With DFT-HSE06, we obtain for F on O's site in Zr(PO4)F (C2/c) (site 8f at 0.16 0.01 0.41) a transition level above valence band (+1/-1) of 4.58 eV and a transition level below conduction band (+1/-1) of 1.55 eV.

With DFT-HSE06, we obtain for Mg on Ga's site in GaAl2Sb3 (Cc) a transition level above valence band (0/-1) of 0.03 eV and a transition level below conduction band (0/-1) of 1.56 eV.

Calculations on the Mg_B-H_i complex in c-boron nitride with DFT-HSE06 yield a transition level above valence band (+1/0) of 0.02 eV, a transition level below conduction band (+1/0) of 5.78 eV, a transition level above valence band (0/-2) of 4.79 eV and a transition level below conduction band (0/-2) of 1.00 eV.

Calculations on the AuSiP(11-20) surface (R3m, no. 160) (AuSiP termination above AuSiP, from the bulk band edges) with DFT-HSE06 yield an ionization potential of 6.10 eV.

Calculations on a random substitutional alloy of MgSeS (S content 62.2%) (F-43m, no. 216) with r2SCAN+rVV10 yield a mean nearest neighbour distances (Mg–Se) of 2.55 Å and a mean nearest neighbour distances (Mg–S) of 2.46 Å.

With r2SCAN with HSE06 band edges, we obtain for a Mg_i center in MgSrGe (Pnma, no. 62) (optimal growth conditions for forming the defect) (remark: further charges may be stable) a formation energy with Fermi level at valence band top (charge +2) of 2.22 eV, a formation energy with Fermi level at valence band top (charge +1) of 2.59 eV and a formation energy with Fermi level at valence band top (charge 0) of 2.97 eV.

With DFT-r2SCAN, we obtain for the Ag2Mg4Sr(110) surface (P42/mnm, no. 136) (a half layer of Mg termination above Sr2Ag2) a work function of 3.19 eV.

Calculations on a random substitutional alloy of Mg0.875Cu0.125WO4 (P2/c, no. 13) with DFT-r2SCAN yield a formation energy of -2.54 eV per atom.

Calculations on the Cu4Gd4Rb2S9(20-1) surface (C2/m, no. 12) (S termination above S and Cu) with DFT-r2SCAN yield a filled surface states above valence top of 0.23 eV and a tensile surface stress averaged over directions of -0.3 N/m.

With DFT-r2SCAN, we obtain for a self-trapped electron in luzonite Ga3AlAs4 (P-43m) (remark: no self-trapped carrier was found) a trapping energy of 0.00 eV.

With DFT-r2SCAN, we obtain for Ca3IrO6 (R-3) a nearest neighbours (Ir–O) of 1.93 Å and a nearest neighbours (Ca–O) of 2.29 Å.

Calculations on a Bi_Pb center in PbNaB5O9 (P21/c, no. 14) with r2SCAN with HSE06 band edges (remark: further charges may be stable) yield a unpaired electrons (charge +1) of 0.00, a unpaired electrons (charge 0) of 1 and a unpaired electrons (charge -1) of 0.00.

Calculations on CeGeI6 (C2/m, no. 12) with r2SCAN+rVV10 yield an exfoliation energy of 13.6 meV/Å², an exfoliation energy of 88 meV/atom and a layer ionisation energy of 6.41 eV.

Calculations on Au2CaGeSe2S2 (C2, no. 5) with DFT-HSE06 yield a computed layer band gap of 3.01 eV.

With DFT-r2SCAN, we obtain for the BaMoO6Se(011) surface (P21/c, no. 14) (O termination above a half layer of O and O, from the bulk band edges) an electron affinity of 3.58 eV.

With r2SCAN with HSE06 band edges, we obtain for a H_i center in Ga2Ba4O7 (P21/c, no. 14) a transition level above valence band (+1/-1) of 3.35 eV and a transition level below conduction band (+1/-1) of 1.70 eV.